Relaxed structures from a DFT study of Ti on Al's site at the 1/2⟨110⟩ 60° dislocation in Al (Fm-3m)

They can include metastable forms and reference structures, such as a clean host or a free molecule. Learned potentials proposed many of the starting structures, and made any amorphous part.

The defect in the dipole's cell (Al629Ti), relaxed in PBEsol with the first 429 atoms held:
630
Lattice="43.3893 0 -0.7098 1.2841 27.7781 0.7352 0 0 8.5178" pbc="T T T"
Al 25.912 0.876 -0.267
Al 20.826 1.059 -0.305
Al 22.583 3.271 -0.233
Al 24.313 5.518 -0.17
Al 21.109 7.94 -0.125
Al 22.811 10.21 -0.08
Al 24.48 12.485 -0.044
Al 26.127 14.764 -0.018
Al 29.335 19.42 0.063
Al 27.115 21.808 0.186
Al 3.698 10.674 0.251
Al 32.484 21.824 0.323
Al 28.861 24.051 0.342
Al 23.665 24.211 0.286
Al 25.457 26.413 0.371
Al 30.59 26.328 0.469
Al 34.118 24.101 0.629
Al 2.873 1.386 0.794
Al 4.491 3.717 0.83
Al 37.713 21.954 0.808
Al 39.265 24.295 0.781
Al 44.328 24.488 0.819
Al 41.233 19.77 0.943
Al 42.745 22.14 0.854
Al 8.019 1.49 0.991
Al 23.372 0.953 1.127
Al 18.273 1.177 1.109
Al 13.153 1.408 1.09
Al 9.747 3.768 1.118
Al 6.125 5.994 1.135
Al 36.403 19.545 1.119
Al 25.104 3.194 1.203
Al 20.053 3.373 1.179
Al 14.944 3.61 1.175
Al 21.814 5.596 1.242
Al 16.768 5.804 1.251
Al 11.492 6.012 1.274
Al 23.559 7.853 1.292
Al 18.676 8.045 1.302
Al 13.914 8.303 1.338
Al 9.278 8.399 1.398
Al 20.391 10.314 1.353
Al 15.6 10.571 1.396
Al 22.07 12.585 1.393
Al 17.28 12.84 1.433
Al 23.725 14.857 1.426
Al 31.666 19.453 1.421
Al 10.841 10.766 1.463
Al 12.485 13.056 1.479
Al 18.94 15.113 1.468
Al 14.131 15.335 1.505
Al 9.285 15.421 1.545
Al 25.39 17.122 1.455
Al 20.624 17.385 1.509
Al 15.8 17.611 1.541
Al 27.021 19.411 1.516
Al 2.543 26.828 1.519
Al 4.59 8.361 1.597
Al 6.091 10.733 1.584
Al 7.673 13.087 1.55
Al 4.438 15.35 1.617
Al 1.169 17.57 1.647
Al 6.042 17.709 1.586
Al 10.927 17.733 1.557
Al 22.338 19.655 1.564
Al 2.744 19.945 1.594
Al 17.502 19.881 1.586
Al 12.593 20.028 1.586
Al 7.667 20.05 1.58
Al 29.827 21.796 1.633
Al 24.432 21.901 1.617
Al 19.306 22.127 1.638
Al 4.342 22.299 1.57
Al 14.298 22.302 1.631
Al 9.317 22.37 1.6
Al 5.97 24.639 1.578
Al 7.621 26.969 1.622
Al 2.851 12.971 1.67
Al 26.252 24.1 1.717
Al 21.102 24.333 1.704
Al 16.026 24.549 1.694
Al 10.992 24.67 1.651
Al 12.698 26.944 1.728
Al 28.019 26.343 1.823
Al 22.895 26.523 1.777
Al 17.784 26.762 1.766
Al 31.489 24.067 1.857
Al 35.144 21.873 2.079
Al 36.709 24.197 2.152
Al 41.802 24.394 2.223
Al 5.437 1.463 2.298
Al 43.678 19.864 2.326
Al 40.24 22.048 2.268
Al 7.12 3.751 2.441
Al 42.132 17.473 2.403
Al 38.805 19.665 2.425
Al 20.826 1.059 2.534
Al 15.714 1.298 2.523
Al 10.59 1.477 2.476
Al 25.912 0.876 2.572
Al 22.583 3.271 2.606
Al 17.508 3.488 2.596
Al 12.357 3.721 2.583
Al 24.312 5.518 2.669
Al 19.304 5.694 2.663
Al 14.176 5.92 2.684
Al 8.78 6.023 2.666
Al 21.109 7.94 2.714
Al 16.274 8.166 2.736
Al 34.022 19.457 2.706
Al 11.592 8.408 2.785
Al 22.811 10.21 2.76
Al 17.988 10.436 2.791
Al 13.221 10.698 2.846
Al 24.48 12.485 2.796
Al 19.672 12.708 2.832
Al 26.127 14.764 2.822
Al 27.771 17.053 2.838
Al 6.946 8.365 2.88
Al 8.466 10.761 2.934
Al 14.886 12.964 2.875
Al 10.078 13.096 2.929
Al 21.332 14.981 2.868
Al 16.541 15.235 2.907
Al 11.711 15.399 2.942
Al 23.012 17.25 2.905
Al 18.22 17.507 2.947
Al 29.335 19.42 2.902
Al 5.264 13.044 3.023
Al 6.861 15.402 2.995
Al 3.602 17.651 3.031
Al 8.484 17.739 2.988
Al 13.367 17.689 2.969
Al 24.698 19.518 2.963
Al 19.935 19.776 2.998
Al 5.204 20.01 3.003
Al 15.051 19.967 3.008
Al 10.131 20.057 3.002
Al 27.115 21.808 3.026
Al 1.852 22.226 2.984
Al 6.83 22.35 3.002
Al 11.806 22.353 3.037
Al 3.457 24.572 2.968
Al 8.481 24.676 3.034
Al 5.082 26.911 2.983
Al 3.698 10.674 3.091
Al 2.017 15.271 3.087
Al 21.842 22.017 3.05
Al 16.796 22.224 3.058
Al 23.665 24.211 3.125
Al 18.557 24.448 3.121
Al 13.506 24.626 3.097
Al 10.161 26.978 3.105
Al 32.484 21.824 3.162
Al 28.861 24.051 3.181
Al 25.457 26.413 3.21
Al 20.337 26.644 3.191
Al 15.237 26.868 3.173
Al 30.59 26.328 3.308
Al 34.118 24.101 3.468
Al 2.873 1.386 3.633
Al 37.713 21.954 3.647
Al 39.265 24.295 3.62
Al 4.491 3.717 3.669
Al 42.745 22.14 3.694
Al 44.328 24.488 3.658
Al 8.019 1.49 3.83
Al 41.233 19.77 3.782
Al 18.273 1.177 3.948
Al 13.153 1.408 3.929
Al 23.372 0.953 3.966
Al 25.104 3.194 4.042
Al 20.053 3.373 4.018
Al 14.944 3.61 4.014
Al 9.747 3.768 3.958
Al 6.125 5.994 3.974
Al 36.403 19.545 3.958
Al 21.814 5.596 4.082
Al 16.768 5.804 4.09
Al 11.492 6.012 4.114
Al 23.559 7.853 4.131
Al 18.676 8.045 4.142
Al 13.914 8.303 4.177
Al 9.278 8.399 4.238
Al 20.391 10.314 4.192
Al 15.6 10.571 4.235
Al 22.07 12.585 4.233
Al 10.841 10.766 4.302
Al 17.28 12.84 4.272
Al 12.485 13.056 4.318
Al 23.725 14.857 4.265
Al 18.94 15.113 4.308
Al 14.131 15.335 4.344
Al 25.39 17.122 4.294
Al 20.624 17.385 4.349
Al 31.666 19.453 4.26
Al 4.59 8.361 4.436
Al 6.091 10.733 4.423
Al 7.673 13.087 4.389
Al 9.285 15.421 4.384
Al 15.8 17.611 4.38
Al 6.042 17.709 4.425
Al 10.927 17.733 4.397
Al 27.021 19.411 4.355
Al 22.338 19.655 4.403
Al 2.744 19.945 4.433
Al 17.502 19.881 4.426
Al 12.593 20.028 4.425
Al 7.667 20.05 4.419
Al 4.342 22.299 4.409
Al 9.317 22.37 4.44
Al 5.97 24.639 4.417
Al 2.543 26.828 4.358
Al 2.851 12.971 4.509
Al 4.438 15.35 4.456
Al 1.169 17.57 4.487
Al 29.827 21.796 4.472
Al 24.432 21.901 4.456
Al 19.306 22.127 4.477
Al 14.298 22.302 4.47
Al 21.102 24.333 4.543
Al 16.026 24.549 4.533
Al 10.992 24.67 4.49
Al 7.621 26.969 4.461
Al 26.252 24.1 4.556
Al 22.895 26.523 4.617
Al 17.784 26.762 4.605
Al 12.698 26.944 4.567
Al 31.489 24.067 4.696
Al 28.019 26.343 4.662
Al 35.144 21.873 4.918
Al 36.709 24.197 4.991
Al 5.437 1.463 5.137
Al 40.24 22.048 5.107
Al 41.802 24.394 5.062
Al 42.132 17.473 5.243
Al 43.678 19.864 5.165
Al 10.59 1.477 5.316
Al 7.12 3.751 5.281
Al 38.805 19.665 5.265
Al 25.912 0.876 5.411
Al 20.826 1.059 5.374
Al 15.714 1.298 5.362
Al 22.583 3.271 5.445
Al 17.508 3.488 5.436
Al 12.357 3.721 5.422
Al 24.312 5.518 5.508
Al 19.304 5.694 5.502
Al 14.176 5.92 5.523
Al 8.78 6.023 5.506
Al 34.022 19.457 5.545
Al 21.109 7.94 5.553
Al 16.274 8.166 5.576
Al 11.592 8.408 5.624
Al 22.811 10.21 5.599
Al 17.988 10.436 5.63
Al 24.48 12.485 5.635
Al 6.946 8.365 5.72
Al 13.221 10.698 5.685
Al 19.672 12.708 5.671
Al 14.886 12.964 5.714
Al 26.127 14.764 5.661
Al 21.332 14.981 5.707
Al 16.541 15.235 5.746
Al 27.771 17.053 5.677
Al 23.012 17.25 5.744
Al 29.335 19.42 5.742
Al 8.466 10.761 5.773
Al 10.078 13.096 5.768
Al 6.861 15.402 5.835
Al 11.711 15.399 5.781
Al 18.22 17.507 5.787
Al 8.484 17.739 5.827
Al 13.367 17.689 5.809
Al 24.698 19.518 5.802
Al 19.935 19.776 5.837
Al 5.204 20.01 5.842
Al 15.051 19.967 5.847
Al 10.131 20.057 5.841
Al 1.852 22.226 5.823
Al 6.83 22.35 5.841
Al 3.457 24.572 5.807
Al 5.082 26.911 5.823
Al 3.698 10.674 5.93
Al 5.264 13.044 5.863
Al 2.017 15.271 5.926
Al 3.602 17.651 5.871
Al 27.115 21.808 5.865
Al 21.842 22.017 5.889
Al 16.796 22.224 5.897
Al 11.806 22.353 5.877
Al 13.506 24.626 5.936
Al 8.481 24.676 5.873
Al 10.161 26.978 5.945
Al 32.484 21.824 6.002
Al 28.861 24.051 6.02
Al 23.665 24.211 5.965
Al 18.557 24.448 5.96
Al 25.457 26.413 6.049
Al 20.337 26.644 6.031
Al 15.237 26.868 6.012
Al 30.59 26.328 6.147
Al 34.118 24.101 6.307
Al 2.873 1.386 6.472
Al 4.491 3.717 6.508
Al 37.713 21.954 6.486
Al 42.745 22.14 6.533
Al 39.265 24.295 6.459
Al 44.328 24.488 6.497
Al 41.233 19.77 6.622
Al 8.019 1.49 6.669
Al 23.372 0.953 6.806
Al 18.273 1.177 6.787
Al 13.153 1.408 6.769
Al 9.747 3.768 6.797
Al 6.125 5.994 6.814
Al 36.403 19.545 6.797
Al 25.104 3.194 6.882
Al 20.053 3.373 6.858
Al 14.944 3.61 6.853
Al 21.814 5.596 6.921
Al 16.768 5.804 6.929
Al 11.493 6.012 6.953
Al 23.559 7.853 6.971
Al 18.676 8.045 6.981
Al 13.914 8.303 7.016
Al 20.391 10.314 7.032
Al 9.278 8.399 7.077
Al 15.6 10.571 7.074
Al 10.841 10.766 7.142
Al 22.07 12.585 7.072
Al 17.28 12.84 7.112
Al 23.725 14.857 7.105
Al 18.94 15.113 7.147
Al 25.39 17.122 7.134
Al 31.666 19.453 7.1
Al 7.673 13.087 7.228
Al 12.485 13.056 7.157
Al 14.131 15.335 7.183
Al 9.285 15.421 7.223
Al 20.624 17.385 7.188
Al 15.8 17.611 7.219
Al 10.927 17.733 7.236
Al 27.021 19.411 7.194
Al 22.338 19.655 7.243
Al 4.342 22.299 7.248
Al 2.543 26.828 7.197
Al 4.59 8.361 7.275
Al 6.091 10.733 7.262
Al 2.851 12.971 7.348
Al 4.438 15.35 7.295
Al 1.169 17.57 7.326
Al 6.042 17.709 7.265
Al 2.744 19.945 7.273
Al 17.502 19.881 7.265
Al 12.593 20.028 7.264
Al 7.667 20.05 7.258
Al 29.827 21.796 7.312
Al 24.432 21.901 7.295
Al 19.306 22.127 7.316
Al 14.298 22.302 7.31
Al 9.317 22.37 7.279
Al 5.97 24.639 7.256
Al 10.992 24.67 7.33
Al 7.621 26.969 7.301
Al 26.252 24.1 7.396
Al 21.102 24.333 7.382
Al 16.026 24.549 7.372
Al 17.784 26.762 7.445
Al 12.698 26.944 7.406
Al 31.489 24.067 7.536
Al 28.019 26.343 7.502
Al 22.895 26.523 7.456
Al 35.144 21.873 7.758
Al 36.709 24.197 7.831
Al 40.24 22.048 7.947
Al 41.802 24.394 7.901
Al 5.437 1.463 7.977
Al 43.678 19.864 8.005
Al 7.12 3.751 8.12
Al 42.132 17.473 8.082
Al 38.805 19.665 8.104
Al 15.714 1.298 8.202
Al 10.59 1.477 8.155
Al 17.508 3.488 8.275
Al 12.357 3.721 8.262
Al 19.304 5.694 8.341
Al 8.78 6.023 8.345
Al 14.176 5.92 8.362
Al 16.274 8.166 8.415
Al 34.022 19.457 8.385
Al 11.592 8.408 8.464
Al 17.988 10.436 8.47
Al 13.221 10.698 8.524
Al 19.672 12.708 8.511
Al 21.332 14.981 8.546
Al 27.771 17.053 8.516
Al 6.946 8.365 8.559
Al 8.466 10.761 8.613
Al 14.886 12.964 8.553
Al 10.078 13.096 8.607
Al 16.541 15.235 8.586
Al 11.711 15.399 8.621
Al 23.012 17.25 8.583
Al 18.22 17.507 8.626
Al 13.367 17.689 8.648
Al 24.698 19.518 8.641
Al 3.457 24.572 8.647
Al 5.264 13.044 8.702
Al 6.861 15.402 8.674
Al 3.602 17.651 8.71
Al 8.484 17.739 8.667
Al 19.935 19.776 8.677
Al 5.204 20.01 8.681
Al 15.051 19.967 8.687
Al 10.131 20.057 8.68
Al 21.842 22.017 8.728
Al 1.852 22.226 8.663
Al 16.796 22.224 8.737
Al 6.83 22.35 8.681
Al 11.806 22.353 8.716
Al 8.481 24.676 8.713
Al 5.082 26.911 8.662
Al 2.017 15.271 8.766
Al 18.557 24.448 8.8
Al 13.506 24.626 8.776
Al 10.161 26.978 8.784
Al 20.337 26.644 8.87
Al 15.237 26.868 8.852
Al 42.278 10.448 -0.292
Al 39.017 12.658 -0.258
Al 30.987 0.848 -0.167
Al 27.616 3.152 -0.192
Al 35.866 7.872 -0.174
Al 40.754 8.044 -0.19
Al 37.453 10.262 -0.176
Al 34.176 12.456 -0.156
Al 36.07 0.992 -0.063
Al 32.629 3.167 -0.123
Al 37.666 3.34 -0.07
Al 29.296 5.452 -0.145
Al 34.253 5.5 -0.106
Al 39.234 5.685 -0.108
Al 26.02 7.794 -0.126
Al 30.955 7.773 -0.123
Al 27.686 10.086 -0.096
Al 32.583 10.098 -0.132
Al 29.325 12.398 -0.083
Al 30.941 14.731 -0.087
Al 41.152 1.188 0
Al 42.733 3.522 -0.028
Al 2.208 8.271 0.343
Al 0.895 5.865 0.654
Al 35.74 26.432 0.665
Al 40.844 26.632 0.754
Al 42.992 15.171 1.014
Al 39.717 17.364 1.044
Al 41.424 12.757 1.099
Al 38.17 14.951 1.147
Al 28.448 0.843 1.195
Al 43.189 8.151 1.167
Al 39.876 10.356 1.192
Al 36.601 12.56 1.217
Al 34.916 17.14 1.211
Al 33.526 0.902 1.313
Al 30.126 3.144 1.264
Al 35.14 3.23 1.326
Al 26.809 5.468 1.262
Al 31.769 5.458 1.292
Al 36.726 5.605 1.306
Al 41.749 5.771 1.324
Al 28.487 7.764 1.297
Al 33.432 7.788 1.291
Al 38.295 7.971 1.265
Al 25.242 10.132 1.331
Al 30.135 10.077 1.31
Al 35.035 10.15 1.269
Al 31.757 12.41 1.304
Al 33.35 14.767 1.279
Al 38.606 1.092 1.389
Al 40.186 3.43 1.369
Al 26.9 12.42 1.358
Al 28.535 14.723 1.372
Al 30.146 17.059 1.367
Al 1.296 10.568 1.763
Al 33.174 26.357 2.001
Al 1.901 3.622 2.148
Al 38.294 26.53 2.14
Al 0.314 1.288 2.16
Al 3.467 5.944 2.22
Al 43.392 26.73 2.2
Al 43.831 12.867 2.449
Al 40.581 15.063 2.501
Al 37.312 17.248 2.54
Al 27.616 3.151 2.649
Al 40.756 8.045 2.648
Al 37.455 10.266 2.645
Al 42.282 10.45 2.553
Al 39.017 12.66 2.583
Al 35.759 14.844 2.637
Al 30.986 0.849 2.679
Al 32.627 3.167 2.717
Al 29.296 5.452 2.7
Al 34.254 5.502 2.715
Al 39.238 5.687 2.737
Al 26.019 7.793 2.713
Al 30.954 7.772 2.717
Al 35.867 7.869 2.737
Al 27.685 10.085 2.74
Al 32.583 10.1 2.714
Al 34.176 12.457 2.686
Al 30.942 14.732 2.749
Al 32.522 17.084 2.717
Al 36.07 0.995 2.781
Al 41.151 1.187 2.833
Al 37.666 3.342 2.77
Al 42.734 3.521 2.807
Al 29.323 12.4 2.753
Al 2.208 8.271 3.183
Al 0.893 5.866 3.488
Al 35.74 26.433 3.507
Al 40.843 26.63 3.594
Al 41.422 12.753 3.942
Al 42.991 15.168 3.855
Al 39.716 17.363 3.886
Al 28.449 0.844 4.034
Al 43.188 8.154 4.005
Al 39.851 10.337 4.032
Al 38.167 14.949 3.989
Al 30.127 3.147 4.107
Al 26.806 5.468 4.103
Al 31.803 5.475 4.132
Al 28.487 7.763 4.137
Al 33.436 7.812 4.145
Al 38.292 7.947 4.119
Al 30.118 10.09 4.147
Al 35.015 10.135 4.122
Al 31.738 12.423 4.142
Al 36.595 12.523 4.059
Al 33.351 14.769 4.117
Al 34.914 17.141 4.053
Al 33.53 0.907 4.157
Al 38.604 1.093 4.229
Al 35.149 3.259 4.164
Al 40.21 3.417 4.204
Al 36.752 5.614 4.164
Al 41.77 5.762 4.16
Al 25.244 10.131 4.17
Al 26.898 12.422 4.197
Al 28.532 14.726 4.21
Al 30.147 17.058 4.206
Al 1.296 10.569 4.605
Al 33.176 26.356 4.839
Al 0.317 1.285 4.998
Al 1.902 3.621 4.986
Al 38.296 26.533 4.98
Al 43.388 26.733 5.038
Al 3.465 5.945 5.058
Al 43.831 12.865 5.289
Al 40.579 15.058 5.338
Al 42.267 10.444 5.389
Al 39.009 12.645 5.421
Al 37.31 17.248 5.38
Al 30.99 0.852 5.515
Al 27.617 3.155 5.488
Al 29.314 5.459 5.538
Ti 35.87 7.87 5.539
Al 40.753 8.034 5.487
Al 37.421 10.211 5.496
Al 34.166 12.449 5.522
Al 35.759 14.826 5.473
Al 36.07 1.007 5.618
Al 32.64 3.183 5.556
Al 37.679 3.345 5.611
Al 42.748 3.514 5.648
Al 34.296 5.548 5.563
Al 39.283 5.659 5.575
Al 26.018 7.793 5.553
Al 30.962 7.785 5.557
Al 27.684 10.088 5.581
Al 32.547 10.125 5.552
Al 29.315 12.406 5.595
Al 30.938 14.732 5.589
Al 32.521 17.086 5.557
Al 41.155 1.186 5.675
Al 2.208 8.271 6.022
Al 0.895 5.865 6.329
Al 35.741 26.435 6.344
Al 40.842 26.632 6.432
Al 42.991 15.169 6.694
Al 39.715 17.363 6.724
Al 43.187 8.153 6.845
Al 41.422 12.753 6.775
Al 38.166 14.949 6.822
Al 28.449 0.845 6.873
Al 30.128 3.148 6.938
Al 26.807 5.467 6.939
Al 38.295 7.949 6.93
Al 35.015 10.138 6.931
Al 39.849 10.339 6.871
Al 36.596 12.524 6.896
Al 34.914 17.14 6.889
Al 33.53 0.908 6.987
Al 35.152 3.261 7.005
Al 31.803 5.478 6.972
Al 36.747 5.619 6.969
Al 41.769 5.761 7.006
Al 28.487 7.762 6.975
Al 33.44 7.812 6.956
Al 25.244 10.131 7.01
Al 30.118 10.088 6.993
Al 26.898 12.422 7.037
Al 31.74 12.423 6.986
Al 33.351 14.769 6.955
Al 30.147 17.058 7.046
Al 38.605 1.092 7.069
Al 40.208 3.419 7.051
Al 28.533 14.725 7.051
Al 1.295 10.568 7.44
Al 33.174 26.355 7.678
Al 0.317 1.287 7.84
Al 1.902 3.621 7.827
Al 38.295 26.532 7.816
Al 3.466 5.944 7.898
Al 43.389 26.732 7.878
Al 43.831 12.867 8.127
Al 40.58 15.061 8.174
Al 37.311 17.249 8.219
Al 35.758 14.844 8.309
Al 32.522 17.084 8.395

The defect in the perfect supercell (Al242Ti), relaxed in PBEsol with the first 39 atoms held:
243
Lattice="22.1298 0 1.4196 12.2943 20.8642 1.4196 0 0 8.5178" pbc="T T T"
Al 7.377 6.955 1.42
Al 9.016 9.273 1.42
Al 8.196 4.637 2.839
Al 9.836 6.955 2.839
Al 6.557 9.273 2.839
Al 11.475 9.273 2.839
Al 26.228 9.273 2.839
Al 18.032 11.591 2.839
Al 22.949 11.591 2.839
Al 19.671 13.91 2.839
Al 21.31 16.228 2.839
Al 7.377 6.955 4.259
Al 9.016 9.273 4.259
Al 20.491 11.591 4.259
Al 22.13 13.91 4.259
Al 8.196 4.637 5.679
Al 9.836 6.955 5.679
Al 6.557 9.273 5.679
Al 11.475 9.273 5.679
Al 26.228 9.273 5.679
Al 18.032 11.591 5.679
Al 22.949 11.591 5.679
Al 19.671 13.91 5.679
Al 21.31 16.228 5.679
Al 7.377 6.955 7.098
Al 9.016 9.273 7.098
Al 20.491 11.591 7.098
Al 22.13 13.91 7.098
Al 8.196 4.637 8.518
Al 9.836 6.955 8.518
Al 6.557 9.273 8.518
Al 11.475 9.273 8.518
Al 26.228 9.273 8.518
Al 18.032 11.591 8.518
Al 22.949 11.591 8.518
Al 19.671 13.91 8.518
Al 21.31 16.228 8.518
Al 20.491 11.591 9.937
Al 22.13 13.91 9.937
Al 2.443 0.004 1.42
Al 7.376 0.001 1.419
Al 4.091 2.322 1.419
Al 9.016 2.318 1.42
Al 13.926 2.327 1.42
Al 18.868 2.285 1.41
Al 5.735 4.636 1.419
Al 10.653 4.638 1.419
Al 15.566 4.641 1.423
Al 17.219 6.945 1.418
Al 12.295 6.958 1.421
Al 13.937 9.274 1.418
Al 10.651 11.597 1.419
Al 15.57 11.59 1.419
Al 12.287 13.919 1.418
Al 13.941 16.224 1.423
Al 4.908 0.003 2.84
Al 9.838 0.001 2.838
Al 19.673 0.002 2.802
Al 1.646 2.339 2.84
Al 6.552 2.321 2.84
Al 11.477 2.317 2.841
Al 16.414 2.306 2.838
Al 3.281 4.644 2.841
Al 13.118 4.638 2.841
Al 18.04 4.62 2.841
Al 22.963 4.651 2.838
Al 19.674 6.948 2.837
Al 4.917 6.956 2.839
Al 14.758 6.953 2.841
Al 24.592 6.959 2.836
Al 16.395 9.27 2.839
Al 21.311 9.274 2.839
Al 8.195 11.591 2.839
Al 13.11 11.593 2.839
Al 27.867 11.589 2.837
Al 9.832 13.917 2.835
Al 14.75 13.911 2.843
Al 24.589 13.908 2.838
Al 29.506 13.909 2.832
Al 11.465 16.243 2.84
Al 16.391 16.23 2.841
Al 26.229 16.227 2.833
Al 31.137 16.249 2.84
Al 18.029 18.549 2.841
Al 22.953 18.546 2.838
Al 27.887 18.543 2.841
Al 13.092 18.561 2.839
Al 32.769 18.578 2.832
Al 24.597 20.861 2.837
Al 29.539 20.86 2.827
Al 21.328 2.341 2.851
Al 2.443 0.005 4.261
Al 7.374 -0.001 4.26
Al 22.099 0.027 4.259
Al 4.091 2.321 4.262
Al 9.011 2.32 4.259
Al 13.947 2.315 4.258
Al 18.89 2.298 4.259
Al 5.735 4.639 4.26
Al 10.658 4.633 4.26
Al 15.583 4.627 4.259
Al 20.502 4.65 4.26
Al 17.218 6.943 4.258
Al 12.296 6.953 4.258
Al 22.134 6.959 4.26
Al 13.932 9.274 4.259
Al 18.856 9.268 4.26
Al 23.771 9.276 4.258
Al 10.651 11.596 4.258
Al 15.575 11.59 4.259
Al 25.405 11.59 4.26
Al 12.288 13.921 4.259
Al 17.211 13.911 4.26
Al 27.042 13.904 4.253
Al 13.923 16.237 4.259
Al 18.848 16.231 4.258
Al 23.771 16.226 4.258
Al 28.674 16.214 4.255
Al 15.559 18.549 4.26
Al 20.495 18.545 4.258
Al 25.415 18.543 4.255
Al 30.309 18.525 4.269
Al 27.063 20.859 4.257
Al 4.909 0.003 5.68
Al 9.836 0 5.679
Al 1.619 2.321 5.677
Al 6.553 2.318 5.679
Al 11.477 2.316 5.677
Al 16.414 2.303 5.679
Al 21.327 2.338 5.668
Al 3.277 4.637 5.683
Al 13.115 4.634 5.677
Al 18.041 4.621 5.678
Al 22.962 4.65 5.681
Al 19.675 6.947 5.683
Al 4.917 6.956 5.679
Al 14.757 6.953 5.675
Al 24.593 6.959 5.684
Al 16.397 9.271 5.679
Al 21.311 9.273 5.679
Al 8.195 11.59 5.679
Al 13.112 11.594 5.679
Al 27.864 11.587 5.679
Al 9.832 13.916 5.68
Al 14.749 13.911 5.677
Al 24.589 13.91 5.678
Al 29.502 13.904 5.677
Al 11.466 16.244 5.677
Al 16.389 16.226 5.677
Al 26.225 16.221 5.676
Al 31.134 16.214 5.677
Al 18.029 18.547 5.676
Al 22.954 18.544 5.677
Al 27.86 18.525 5.677
Al 13.092 18.558 5.68
Al 32.746 18.566 5.679
Al 29.538 20.837 5.678
Al 24.598 20.861 5.678
Al 7.377 0.001 7.098
Al 22.097 0.004 7.111
Al 4.077 2.313 7.098
Al 9.018 2.318 7.098
Al 13.928 2.326 7.096
Al 18.867 2.285 7.106
Al 5.735 4.632 7.099
Al 10.653 4.638 7.097
Al 15.565 4.639 7.095
Al 20.499 4.615 7.097
Al 17.219 6.945 7.099
Al 12.294 6.957 7.097
Al 22.129 6.955 7.104
Al 13.937 9.274 7.099
Al 18.856 9.267 7.098
Al 23.768 9.274 7.1
Al 10.652 11.595 7.099
Al 15.57 11.59 7.1
Al 25.406 11.593 7.096
Al 12.288 13.919 7.1
Al 17.212 13.906 7.097
Al 27.044 13.905 7.101
Al 13.941 16.223 7.096
Al 18.854 16.227 7.099
Al 23.771 16.229 7.098
Al 28.673 16.213 7.098
Al 15.58 18.537 7.098
Al 20.49 18.547 7.098
Al 25.416 18.542 7.099
Al 30.309 18.523 7.087
Al 27.063 20.86 7.098
Al 31.963 20.862 7.136
Al 4.908 0.003 8.518
Al 9.835 0 8.518
Al 14.772 0.01 8.516
Ti 19.671 0 8.518
Al 1.621 2.319 8.521
Al 6.554 2.318 8.516
Al 11.474 2.318 8.518
Al 16.371 2.329 8.517
Al 21.289 2.287 8.517
Al 3.275 4.637 8.515
Al 13.101 4.644 8.517
Al 18.027 4.613 8.518
Al 22.952 4.636 8.519
Al 19.674 6.935 8.518
Al 4.917 6.953 8.519
Al 14.757 6.952 8.518
Al 24.588 6.956 8.519
Al 16.395 9.271 8.518
Al 21.308 9.271 8.518
Al 8.198 11.593 8.517
Al 13.111 11.593 8.518
Al 27.866 11.591 8.517
Al 9.832 13.929 8.518
Al 14.75 13.912 8.518
Al 24.589 13.912 8.517
Al 29.507 13.91 8.52
Al 16.406 16.22 8.519
Al 26.231 16.227 8.519
Al 31.135 16.247 8.514
Al 11.479 16.251 8.518
Al 13.135 18.535 8.52
Al 18.032 18.547 8.517
Al 22.952 18.547 8.519
Al 27.886 18.545 8.514
Al 32.768 18.579 8.527
Al 14.734 20.854 8.519
Al 24.598 20.862 8.517
Al 29.537 20.859 8.531
Al 22.099 0.005 9.925
Al 20.501 4.616 9.941
Al 22.129 6.954 9.934
Al 18.854 9.27 9.936
Al 23.769 9.273 9.938
Al 25.408 11.592 9.935
Al 17.213 13.907 9.939
Al 27.047 13.908 9.936
Al 18.853 16.227 9.939
Al 23.771 16.233 9.936
Al 28.684 16.228 9.935
Al 15.579 18.538 9.94
Al 20.488 18.546 9.938
Al 25.429 18.552 9.937
Al 30.347 18.576 9.938
